DFT results

r²SCAN+rVV10 predicts that the reaction Ge-Se + CH3OH → Ge-OCH3 + H-Se of one molecule with one Ge-Se bond in glassy GeSe (at one 2.42 Å bond picked as typical, with the attacked Ge bonded to 3 Se and 1 Ge, and the leaving Se to 2 Ge at an angle of 93° to the bond, with the molecule beside it, before it reacts) (remark: a learned potential made the glass) has a Bader charge of the attacked Ge of 0.65 e, a Bader charge of the leaving Se of -0.57 e, a Bader charge of the molecule's O of -1.22 e and a Bader charge of the transferred H of 0.61 e.